Computed values

At the r²SCAN with spin–orbit coupling level, NiPd₆Pt₂ (C2/m, #12) shows an anisotropy constant K of 2.21 MJ/m³, a magnetic anisotropy ΔE of 1.8 meV per magnetic atom, a μ₀H_a of 18 T, a magnetic hardness parameter of 5.53, a theoretical maximum energy product of 18 kJ/m³ and a spin magnetization μ₀M of 0.30 T. According to r²SCAN with spin–orbit coupling, FeNi₃Zn (C2/m, #12) has an anisotropy constant K of 0.17 MJ/m³, a magnetic anisotropy ΔE of 0.015 meV per magnetic atom, a μ₀H_a of 0.45 T, a magnetic hardness parameter of 0.48 and a theoretical maximum energy product of 183 kJ/m³. At the r²SCAN with spin–orbit coupling level, TiV2Sb (P42/mmc) shows an anisotropy constant K of 0.12 MJ/m³ and a magnetic anisotropy ΔE of 0.024 meV per magnetic atom. At the r²SCAN with spin–orbit coupling level, Mg₂Co₅CuB₂ (Pbam, #55) shows an anisotropy constant K of 0.061 MJ/m³ and a magnetic anisotropy ΔE of 0.0082 meV per magnetic atom. At the r²SCAN with spin–orbit coupling level, YFe₂Al₂C (P4/mmm, #123) shows an anisotropy constant K of 0.38 MJ/m³ and a magnetic anisotropy ΔE of 0.10 meV per magnetic atom. At the r²SCAN with spin–orbit coupling level, Zr₆FeZn₂ (P-62m, #189) shows an anisotropy constant K of 0.078 MJ/m³ and a magnetic anisotropy ΔE of 0.086 meV per magnetic atom. At the r²SCAN with spin–orbit coupling level, FePd6Al (Cmmm) shows an anisotropy constant K of 0.018 MJ/m³ and a magnetic anisotropy ΔE of 0.013 meV per magnetic atom. According to r²SCAN with spin–orbit coupling, LaFe₂Al₉ (P6/mmm, #191) has an anisotropy constant K of 0.090 MJ/m³ and a magnetic anisotropy ΔE of 0.059 meV per magnetic atom.